Computed values

W3MoAl4B4 [#38] was studied in DFT-r2SCAN, where its shear elastic modulus equals 160 GPa and its tensile modulus equals 392 GPa.

Within r2SCAN+rVV10, a (210)-oriented surface of Ga3OCl4 [#2] is found to have an E_surf of 0.17 J m⁻².